Relaxed structures from a DFT study of Ge on As's site at the perfect screw dislocation in GaAs (F-43m)

They can include metastable forms and reference structures, such as a clean host or a free molecule. Learned potentials proposed many of the starting structures, and made any amorphous part.

The defect in the dipole's cell (As287Ga288Ge, charge -1), relaxed in r2SCAN:
576
Lattice="21.2493 -19.6576 2.0034 20.655 19.6576 -2.0062 0 0 16.0337" pbc="T T T"
Ga 30.114 10.23 -0.983
As 27.785 9.456 -0.774
Ga 13.844 6.892 -0.675
As 13.848 9.343 -0.732
As 25.471 6.186 -0.601
Ga 16.16 10.18 -0.581
Ga 23.128 10.26 -0.578
Ga 25.432 13.556 -0.595
As 18.514 6.125 -0.51
Ga 20.825 6.966 -0.505
As 20.814 9.422 -0.529
As 16.159 12.634 -0.527
As 23.117 12.717 -0.501
Ga 18.465 13.479 -0.449
As 18.442 15.933 -0.286
Ga 20.737 16.788 -0.272
Ga 40.715 0.404 0.042
As 20.654 19.238 -0.009
Ga 5.784 0.484 0.118
Ga 33.704 0.322 0.266
Ga 14.121 -2.953 0.375
Ga 28.004 -2.798 0.415
As 5.686 2.924 0.389
Ga 35.989 3.634 0.453
As 33.688 2.789 0.622
Ga 8.002 3.698 0.621
As 11.852 -3.881 0.69
Ge 31.47 -0.587 0.661
As 8.011 6.162 0.734
As 30.437 -6.947 0.846
Ga 11.813 -6.297 0.769
Ga 31.309 6.934 0.883
As 10.345 9.396 0.991
As 31.296 9.397 0.969
As 9.462 -6.971 1.116
Ga 10.332 6.939 1.065
Ga 28.965 3.739 1.177
As 28.97 6.185 1.15
Ga 12.686 10.137 1.25
Ga 32.773 -6.216 1.274
As 12.725 2.786 1.327
Ga 26.622 10.274 1.272
As 32.778 -3.78 1.39
As 15.019 6.091 1.377
Ga 24.307 6.996 1.417
As 17.328 9.378 1.439
As 24.3 9.453 1.408
As 26.618 12.737 1.36
Ga 7.037 -2.768 1.533
As 26.659 2.912 1.501
Ga 15.031 3.635 1.513
As 21.993 6.159 1.505
Ga 17.334 6.923 1.473
Ga 19.639 10.219 1.48
As 19.627 12.673 1.548
Ga 15 13.433 1.483
Ga 21.935 13.517 1.532
As 4.737 -3.641 1.593
Ga 22.015 3.703 1.629
Ga 35.064 -2.938 1.684
As 10.707 -0.566 1.658
As 19.71 2.854 1.66
As 21.898 15.969 1.703
Ga 26.672 0.458 1.8
As 24.387 -0.387 1.924
Ga 12.942 0.371 1.911
Ga 19.792 0.406 1.944
As 17.499 -0.45 2.01
Ga 2.276 0.439 2.016
As 35.063 -0.488 2.094
As 6.952 -0.333 2.103
Ga 37.324 0.377 2.105
As 20.003 -16.802 2.307
Ga 22.305 -15.951 2.316
As 22.198 -3.683 2.271
Ga 17.568 -2.901 2.264
Ga 24.501 -2.828 2.303
As 22.286 -13.496 2.447
As 19.928 -6.98 2.436
Ga 22.239 -6.137 2.437
As 15.267 -3.751 2.397
As 37.185 2.825 2.407
Ga 4.532 3.733 2.411
Ga 17.634 -12.731 2.498
Ga 24.597 -12.658 2.517
As 17.627 -10.275 2.543
As 24.598 -10.2 2.544
Ga 19.94 -9.436 2.49
Ga 15.28 -6.205 2.535
As 15.321 -13.563 2.598
As 26.926 -6.9 2.596
As 29.31 -3.635 2.584
Ga 10.609 -2.913 2.61
Ga 26.913 -9.355 2.675
As 9.173 3.013 2.723
Ga 32.504 3.618 2.706
Ga 12.969 -9.481 2.755
As 12.97 -7.03 2.77
Ga 29.266 -6.095 2.782
As 32.479 6.087 2.83
Ga 30.204 0.361 2.892
Ga 30.119 10.237 3.024
Ga 9.07 0.608 3.071
As 30.178 2.83 3.071
As 11.525 6.106 3.14
Ga 8.29 -6.101 3.185
Ga 11.522 3.641 3.228
Ga 27.803 6.974 3.209
As 27.795 9.438 3.234
As 33.952 -7.087 3.275
As 13.845 9.355 3.305
As 8.313 -3.63 3.365
Ga 31.635 -2.984 3.409
As 25.478 6.18 3.406
Ga 13.849 6.903 3.351
Ga 16.161 10.181 3.436
Ga 23.123 10.254 3.431
Ga 25.426 13.548 3.406
Ga 25.494 3.726 3.51
As 18.504 6.115 3.5
Ga 20.817 6.959 3.503
As 20.808 9.415 3.48
As 16.156 12.634 3.499
As 23.112 12.71 3.507
As 16.215 2.815 3.578
As 23.187 2.888 3.644
Ga 18.528 3.66 3.631
Ga 18.461 13.481 3.57
As 36.251 -3.774 3.654
Ga 3.541 -2.832 3.661
As 18.434 15.934 3.742
Ga 38.539 -2.91 3.753
As 27.96 -0.381 3.769
Ga 20.729 16.791 3.751
Ga 23.253 0.437 3.907
As 38.516 -0.459 4.042
As 3.38 -0.392 4.006
As 20.968 -0.421 3.961
Ga 16.259 0.375 3.954
As 20.654 19.239 4.047
As 13.932 -0.481 4.061
Ga 5.647 0.442 4.084
Ga 40.786 0.404 4.054
Ga 21.035 -2.869 4.244
Ga 33.974 0.342 4.161
As 23.479 -16.769 4.296
Ga 18.832 -15.988 4.347
As 18.736 -3.724 4.281
Ga 18.763 -6.178 4.433
As 25.697 -3.645 4.366
Ga 14.075 -2.925 4.382
Ga 28.012 -2.808 4.411
As 31.769 -0.661 4.436
As 5.708 2.91 4.4
As 18.81 -13.532 4.481
As 25.763 -13.471 4.529
Ga 21.12 -12.691 4.462
As 21.11 -10.235 4.497
Ga 23.425 -9.396 4.531
As 16.454 -7.02 4.525
As 23.417 -6.939 4.466
Ga 35.991 3.628 4.472
Ga 14.147 -12.767 4.646
Ga 16.458 -9.476 4.564
Ga 25.735 -6.102 4.553
As 33.687 2.776 4.638
Ga 28.077 -12.65 4.699
As 14.146 -10.313 4.711
As 28.082 -10.199 4.704
As 11.742 -3.663 4.675
Ga 7.996 3.837 4.682
Ga 11.759 -6.149 4.769
As 7.989 6.258 4.758
Ga 30.411 -9.425 4.942
As 30.427 -6.975 4.862
Ga 31.293 6.924 4.886
As 10.344 9.412 5.005
As 31.29 9.389 4.973
As 9.453 -6.954 5.129
Ga 10.336 6.957 5.074
Ga 28.993 3.612 5.194
As 28.983 6.1 5.153
Ga 32.783 -6.329 5.257
Ga 12.674 10.173 5.286
Ga 26.613 10.274 5.266
As 32.828 -3.923 5.369
As 12.718 2.737 5.367
As 15.014 6.074 5.395
Ga 24.304 6.987 5.421
As 24.298 9.444 5.412
As 26.605 12.73 5.364
Ga 7.054 -2.808 5.508
As 26.659 2.895 5.507
Ga 15.027 3.61 5.535
As 21.99 6.155 5.509
Ga 17.33 6.917 5.486
As 17.326 9.374 5.454
Ga 19.639 10.218 5.491
Ga 14.984 13.44 5.503
Ga 21.939 13.52 5.541
As 4.741 -3.656 5.596
Ga 22.014 3.701 5.63
As 19.629 12.674 5.561
Ga 35.088 -2.973 5.67
Ga 9.031 0.558 5.678
As 19.709 2.852 5.662
As 21.906 15.976 5.715
Ga 26.763 0.45 5.764
As 24.443 -0.386 5.921
Ga 19.782 0.401 5.912
As 17.498 -0.46 5.951
As 6.823 -0.387 6.036
As 35.162 -0.523 6.062
Ga 12.845 0.331 6.125
Ga 2.285 0.441 6.078
Ga 37.395 0.369 6.09
As 20.015 -16.803 6.314
Ga 22.313 -15.955 6.322
As 22.209 -3.681 6.282
Ga 17.558 -2.908 6.256
Ga 24.514 -2.825 6.311
As 19.93 -6.979 6.449
Ga 22.242 -6.137 6.447
As 15.259 -3.76 6.376
As 37.197 2.81 6.411
Ga 4.531 3.734 6.396
As 22.292 -13.499 6.456
Ga 17.633 -12.732 6.509
Ga 24.602 -12.658 6.528
Ga 19.939 -9.436 6.502
Ga 15.277 -6.214 6.529
As 15.322 -13.569 6.617
As 17.626 -10.275 6.557
As 24.594 -10.205 6.552
As 26.907 -6.927 6.602
As 29.238 -3.661 6.581
Ga 12.961 -9.485 6.73
Ga 26.913 -9.382 6.68
As 12.959 -7.029 6.716
As 9.168 2.873 6.657
Ga 29.232 -6.113 6.786
Ga 10.606 -3.015 6.822
Ga 32.446 3.618 6.758
As 32.466 6.092 6.836
As 31.684 -0.626 6.981
Ga 30.11 10.228 7.028
As 10.691 -0.589 7.08
As 11.51 6.106 7.145
Ga 8.269 -6.111 7.202
Ga 31.575 -3.048 7.242
As 30.122 2.849 7.213
Ga 11.479 3.644 7.205
Ga 27.789 6.986 7.172
As 27.785 9.442 7.22
As 33.921 -7.04 7.332
As 13.839 9.358 7.316
As 8.27 -3.653 7.402
As 25.475 6.168 7.404
Ga 13.839 6.901 7.358
Ga 16.156 10.185 7.447
Ga 23.129 10.259 7.435
Ga 25.433 13.557 7.414
Ga 25.494 3.71 7.528
As 18.515 6.122 7.508
Ga 20.826 6.964 7.51
As 20.816 9.419 7.488
As 16.146 12.639 7.513
As 23.119 12.716 7.515
As 16.241 2.814 7.592
As 23.18 2.885 7.645
Ga 18.54 3.67 7.637
Ga 18.454 13.481 7.579
As 36.215 -3.769 7.688
Ga 3.553 -2.823 7.666
Ga 38.507 -2.909 7.775
As 18.418 15.934 7.754
Ga 20.718 16.786 7.758
As 27.772 -0.411 7.867
Ga 23.228 0.433 7.881
As 14.183 -0.504 8.045
As 3.48 -0.38 8.035
As 20.929 -0.419 7.954
Ga 33.809 0.296 7.977
Ga 16.424 0.379 7.952
As 20.631 19.234 8.045
As 38.444 -0.463 8.098
Ga 40.722 0.399 8.088
Ga 5.783 0.486 8.145
Ga 21.022 -2.868 8.244
Ga 29.963 0.563 8.244
As 23.476 -16.764 8.313
As 18.72 -3.72 8.285
Ga 18.838 -15.99 8.354
Ga 18.753 -6.175 8.441
As 25.69 -3.657 8.378
Ga 14.119 -2.954 8.391
As 5.687 2.927 8.41
As 18.812 -13.537 8.488
As 25.767 -13.468 8.543
Ga 21.12 -12.695 8.467
As 21.11 -10.24 8.505
Ga 23.423 -9.401 8.541
As 16.441 -7.014 8.534
As 23.411 -6.947 8.477
Ga 28.006 -2.822 8.468
Ga 35.972 3.604 8.464
Ga 16.448 -9.472 8.573
Ga 25.726 -6.109 8.564
As 33.664 2.734 8.625
Ga 8.003 3.703 8.641
Ga 14.132 -12.751 8.654
Ga 28.074 -12.625 8.745
As 14.127 -10.285 8.718
As 28.079 -10.178 8.733
As 11.851 -3.882 8.706
Ga 11.811 -6.298 8.785
As 8.012 6.17 8.754
As 30.406 -6.945 8.87
Ga 31.294 6.952 8.896
Ga 30.413 -9.403 8.956
As 10.338 9.413 9.012
As 31.295 9.412 8.984
As 9.461 -6.973 9.129
Ga 10.333 6.952 9.086
Ga 28.955 3.826 9.188
As 28.944 6.251 9.166
Ga 32.712 -6.145 9.274
As 12.727 2.786 9.344
Ga 12.658 10.218 9.272
Ga 26.62 10.28 9.267
As 32.677 -3.677 9.398
As 15.023 6.089 9.396
Ga 24.309 6.994 9.42
As 24.303 9.45 9.416
As 26.62 12.741 9.365
Ga 7.039 -2.767 9.548
As 26.664 2.901 9.52
Ga 15.033 3.633 9.531
As 21.995 6.155 9.515
Ga 17.338 6.923 9.492
As 17.331 9.378 9.459
Ga 19.643 10.218 9.496
Ga 14.963 13.475 9.503
Ga 21.937 13.514 9.547
As 4.74 -3.641 9.608
Ga 22.013 3.699 9.637
As 19.629 12.672 9.566
Ga 35.005 -2.924 9.676
As 10.711 -0.566 9.673
As 19.709 2.851 9.672
As 21.898 15.966 9.719
Ga 26.596 0.428 9.821
As 24.324 -0.397 9.938
Ga 12.946 0.371 9.927
Ga 19.786 0.403 9.949
As 17.495 -0.454 10.02
As 34.846 -0.492 10.061
As 6.957 -0.332 10.122
Ga 2.259 0.437 10.053
Ga 37.169 0.357 10.099
As 20.005 -16.806 10.329
Ga 22.307 -15.952 10.337
As 22.189 -3.692 10.284
Ga 17.568 -2.904 10.278
Ga 24.489 -2.834 10.313
As 15.267 -3.751 10.412
As 37.158 2.809 10.423
Ga 4.53 3.735 10.431
As 22.285 -13.498 10.467
Ga 17.625 -12.745 10.513
Ga 24.596 -12.658 10.537
Ga 19.934 -9.444 10.507
As 19.922 -6.988 10.453
Ga 22.233 -6.144 10.454
As 15.31 -13.585 10.61
As 17.62 -10.285 10.559
As 24.595 -10.201 10.563
As 26.909 -6.9 10.617
Ga 15.28 -6.204 10.551
As 29.258 -3.615 10.604
Ga 10.611 -2.912 10.626
Ga 26.908 -9.353 10.696
As 9.176 3.015 10.74
Ga 32.467 3.644 10.741
Ga 12.969 -9.476 10.771
As 12.97 -7.025 10.786
Ga 29.236 -6.074 10.805
Ga 30.088 0.58 10.762
As 32.482 6.11 10.834
Ga 30.12 10.25 11.04
Ga 9.076 0.61 11.086
As 30.116 3.002 11.135
Ga 8.292 -6.1 11.198
Ga 11.525 3.645 11.244
As 11.527 6.111 11.155
Ga 27.774 7.044 11.21
As 27.783 9.488 11.246
As 33.891 -6.977 11.309
As 13.84 9.378 11.3
As 8.316 -3.629 11.379
Ga 31.523 -2.776 11.412
As 25.47 6.193 11.416
Ga 13.847 6.919 11.356
Ga 16.157 10.198 11.446
Ga 23.129 10.251 11.443
Ga 25.431 13.542 11.419
Ga 25.48 3.737 11.503
As 18.51 6.112 11.514
Ga 20.823 6.956 11.517
As 20.815 9.412 11.494
As 16.146 12.652 11.502
As 23.118 12.706 11.52
As 16.22 2.811 11.592
Ga 18.532 3.657 11.647
Ga 18.455 13.489 11.578
As 36.165 -3.731 11.688
Ga 3.542 -2.836 11.676
As 23.176 2.893 11.656
As 18.418 15.943 11.742
Ga 38.471 -2.898 11.776
As 27.898 -0.311 11.79
Ga 20.718 16.791 11.758
Ga 23.207 0.443 11.915
As 3.385 -0.396 12.025
As 20.937 -0.424 11.977
Ga 16.265 0.373 11.97
As 20.629 19.24 12.037
As 13.936 -0.48 12.078
As 38.366 -0.451 12.073
Ga 5.651 0.442 12.101
Ga 40.679 0.396 12.078
Ga 33.666 0.283 12.199
As 23.475 -16.769 12.319
As 18.733 -3.726 12.298
Ga 21.031 -2.872 12.258
Ga 18.813 -16.003 12.361
As 25.683 -3.632 12.381
Ga 14.079 -2.924 12.399
Ga 27.978 -2.736 12.424
As 31.407 -0.544 12.414
As 5.709 2.91 12.417
As 18.799 -13.544 12.497
As 25.764 -13.468 12.548
Ga 21.11 -12.698 12.479
As 21.106 -10.24 12.515
Ga 23.42 -9.396 12.55
As 16.454 -7.02 12.541
As 23.413 -6.938 12.485
Ga 18.762 -6.18 12.451
Ga 35.965 3.618 12.483
Ga 16.459 -9.474 12.58
Ga 25.73 -6.09 12.576
As 33.663 2.759 12.635
Ga 14.149 -12.759 12.657
Ga 28.078 -12.641 12.718
As 14.149 -10.306 12.726
As 28.084 -10.187 12.724
As 11.745 -3.658 12.692
Ga 7.998 3.838 12.698
Ga 11.762 -6.143 12.786
As 7.992 6.26 12.774
As 30.417 -6.937 12.878
Ga 31.301 6.946 12.9
Ga 30.411 -9.394 12.961
As 10.347 9.42 13.014
As 31.296 9.407 12.989
As 9.455 -6.943 13.146
Ga 10.338 6.964 13.087
Ga 28.918 3.794 13.153
As 28.953 6.231 13.166
Ga 32.73 -6.146 13.306
Ga 12.674 10.195 13.277
Ga 26.611 10.283 13.296
As 12.721 2.736 13.382
As 15.017 6.073 13.396
Ga 24.304 6.993 13.438
As 24.298 9.449 13.432
As 26.605 12.736 13.388
As 32.68 -3.701 13.467
Ga 7.059 -2.81 13.522
As 26.635 2.941 13.516
Ga 15.03 3.609 13.546
As 21.992 6.158 13.529
Ga 17.333 6.918 13.496
As 17.329 9.376 13.458
Ga 19.642 10.218 13.501
Ga 14.985 13.463 13.509
As 4.748 -3.66 13.608
Ga 22.013 3.704 13.647
As 19.633 12.675 13.565
Ga 21.943 13.519 13.552
Ga 34.989 -2.91 13.723
Ga 26.668 0.489 13.734
Ga 9.038 0.558 13.692
As 19.71 2.853 13.682
As 21.91 15.975 13.717
As 24.385 -0.376 13.931
Ga 19.78 0.403 13.939
As 17.497 -0.459 13.974
As 6.831 -0.389 14.049
Ga 12.849 0.331 14.142
Ga 2.269 0.439 14.08
Ga 37.195 0.357 14.143
As 34.896 -0.476 14.166
As 19.991 -16.809 14.333
Ga 22.297 -15.963 14.34
As 22.201 -3.68 14.302
Ga 17.561 -2.906 14.275
Ga 24.502 -2.816 14.324
As 15.262 -3.757 14.394
As 37.167 2.812 14.431
Ga 4.528 3.732 14.41
As 22.285 -13.505 14.472
Ga 17.625 -12.738 14.525
Ga 24.597 -12.659 14.545
Ga 19.937 -9.438 14.519
As 19.928 -6.981 14.467
Ga 15.28 -6.21 14.546
Ga 22.24 -6.135 14.466
As 15.312 -13.575 14.628
As 17.624 -10.279 14.573
As 24.593 -10.203 14.569
As 26.913 -6.914 14.622
As 29.237 -3.621 14.579
Ga 12.967 -9.475 14.745
Ga 26.913 -9.372 14.698
As 12.963 -7.021 14.733
As 9.17 2.872 14.671
Ga 32.503 3.63 14.73
Ga 29.237 -6.076 14.808
Ga 10.608 -3.014 14.84
As 32.478 6.102 14.846
As 10.694 -0.589 15.097
As 30.119 3.006 15.086
Ga 8.271 -6.109 15.222
Ga 11.48 3.643 15.219
As 11.511 6.104 15.156
Ga 27.785 7.005 15.224
As 33.924 -7.016 15.31
As 8.272 -3.651 15.421
Ga 29.941 0.632 15.404
Ga 31.466 -2.793 15.475
Ga 25.482 3.732 15.538
As 16.241 2.818 15.609
As 36.214 -3.745 15.684
Ga 3.558 -2.827 15.675
As 23.177 2.892 15.67
Ga 18.541 3.673 15.656
Ga 38.508 -2.901 15.781
As 27.759 -0.369 15.808
Ga 23.233 0.442 15.916
As 3.482 -0.383 16.032
As 20.934 -0.414 15.985
Ga 16.425 0.382 15.974
As 14.184 -0.503 16.066
As 38.434 -0.453 16.073
As 23.471 -16.767 16.326
As 18.722 -3.715 16.305
Ga 21.024 -2.862 16.267
Ga 18.816 -15.998 16.371
As 25.689 -3.641 16.397
As 18.804 -13.54 16.504
Ga 21.114 -12.697 16.484
As 21.111 -10.24 16.522
As 23.417 -6.94 16.494
Ga 18.755 -6.171 16.459
As 25.766 -13.47 16.557
Ga 16.452 -9.467 16.589
Ga 23.424 -9.397 16.558
As 16.443 -7.009 16.551
Ga 25.735 -6.099 16.581
Ga 14.141 -12.74 16.668
As 14.131 -10.277 16.733
As 28.084 -10.179 16.746
Ga 28.074 -12.627 16.76
Ga 30.418 -9.403 16.968
